r2SCAN meta-GGA gives the (001) surface of V4SiSe8 (#216) (film 14.9 angstroms in thickness) a net moment of 0.5 μB per atom.
HISS gives the (11-20) surface of CaZnAsH (#166) (film 10.2 angstroms in thickness) an ionization potential of 4.8 eV.
HSE06 hybrid DFT predicts that Gd2BiO2 (I4/mmm) has a largest spin moment on one atom of 6.930 μB.
SG4 gives a (0001)-oriented film of Cu2Sn3 (roughly 8 Å in thickness, outermost Cu sites occupied by Au) a computed band gap of 0.0 eV.
DFT (PBEsol) predicts that BaCuPS4 (#82) has a lowest optical phonon at the zone centre (negative if imaginary) of 42.45 cm⁻¹.
vdW-DF predicts that a sheet of VSn2S5Se (Cm) (1 layer) has a density of states within about 0.2 eV of the Fermi level of 0.288 states/eV per atom, a spin polarisation near the Fermi level of 84.65 % and a largest spin moment on one atom of 1.082 μB.
rev-vdW-DF2 predicts that a (010) film of La3Bi7 (about 13 Å thick) has a density of states within about 0.2 eV of the Fermi level of 0.525 states/eV per atom.
r2SCAN meta-GGA predicts that ordered W1.5Mo1.5Pt (#99) has a lattice constant a of 3.954 Å and a lattice constant c of 7.928 Å.
HSE06 hybrid DFT predicts that In7GaAl2P6As4 (C2) has a mean distance from In to its 4 nearest neighbours of 2.564 Å and a mean distance from Ga to its 4 nearest neighbours of 2.436 Å.
HSE06 hybrid DFT predicts that Ti2SiAs3 (#115) has a density of states within about 0.4 eV of the Fermi level of 0.262 states/eV per atom.
TASK gives Pt substituting for Ni in a sheet of NiS2 (1 in 8) an ionization potential of 5.3 eV.
HSE06 hybrid DFT predicts that substitutional cadmium on the palladium site (Cd_{Pd}) (7-fold site) in Sr3PtPd8 (#12) (substitution level 1/24) has a density of states within about 0.4 eV of the Fermi level of 0.421 states/eV per atom.
r2SCAN+D3(BJ) predicts that substitutional bromine on the chlorine site (Br_{Cl}) in BaBi4O6Cl2 (#139) (substitution level 1/4) has a substitution energy of 0.3 eV.
HSE03 gives the (100) surface of V8Cr (#139) (film 8.8 angstroms in thickness) a work function of 3.7 eV.
MACE-MPA-0 (machine-learned potential) predicts that MgHgGePbP4 (#82) has an energy of formation of 0.0 eV per atom.
DD-r2SCANH predicts that sodium disulfide (NaS) (#139) has a computed band gap of 3.7 eV.
r2SCAN meta-GGA predicts that Cu2TeSe3 (Cc) has a mean electron mass of 0.49 electron masses.
HISS gives the (111) surface of lithium hexahydridoplatinate(IV) (Li2PtH6) (#225) (film 11.4 angstroms in thickness) an electron affinity of 2.5 eV.
PBEsol+D3 gives Li2InGaS4 (#82) a hole mass (harmonic mean over directions) of 0.635 m_e.
DFT (PBEsol) predicts that the (001) surface of ZrCo4Ge6 (I-42m) (8.5 Å film) has a work function of 5.0 eV.
DFT (PBEsol) gives the (101) surface of Sc4TiIr5 (P4/mmm) (12.2 Å film) a density of states within about 0.2 eV of the Fermi level of 0.568 states/eV per atom.
r2SCAN+SOC gives Pb substituting for Ga in TiNbMoGa (P4mm) (1 in 8) a substitution energy of 1.5 eV.
r2SCAN+D3(BJ) gives ordered GaSe0.25S0.75 (#12) a lattice constant a of 15.83 Å, a lattice constant b of 3.633 Å and a lattice constant c of 12.57 Å.
r2SCAN+rVV10 gives BeCd3S4 (#121) a computed smallest direct gap of 2.133 eV.
r2SCAN meta-GGA predicts that Zn2GaNO2 (Cmc21) has a computed smallest direct gap of 1.573 eV.
r2SCAN meta-GGA gives the (10-11) surface of discandium carbide (Sc2C) (#166) (film 14.1 angstroms in thickness) a surface energy of 1.6 J/m².
MS1 predicts that Hf5NiSb3 (#193) has a density of states within about 0.4 eV of the Fermi level of 0.614 states/eV per atom.
PBEsol+D3 gives ordered Bi2S2.5Se0.5 (#12) a hole mass (harmonic mean over directions) of 0.861 m_e.
GAM gives V3CrRh20 (#42) (remark: doubtful: it includes the strain energy of another functional's geometry) an energy of formation of -0.1 eV per atom.
DFT (PBEsol) predicts that ordered Mg0.2Cd0.8Se (#82) (remark: without LO-TO splitting) has a top optical phonon of 272 cm⁻¹.
HISS gives a two-dimensional crystal of nickel diselenide (NiSe2) (#164) (5L) (remark: doubtful: this k-mesh is coarse for a metal) a work function of 5.3 eV.
r2SCAN meta-GGA gives a neutral oxygen-site vacancy (V_{O}) (next to 2 Cr and 1 Te) in MnCr2TeO8 (#65) (24 atoms per supercell) (remark: not the ground state) a density of states within about 0.4 eV of the Fermi level of 0.160 states/eV per atom, a net spin moment of the cell of 18 μB and a largest spin moment on one atom of 2.785 μB.